With r²SCAN, we obtain for LaAgNb2O7 (I-4m2) (remark: without LO-TO splitting) a maximum zone-center phonon frequency (no LO-TO splitting) of 899 cm^-1.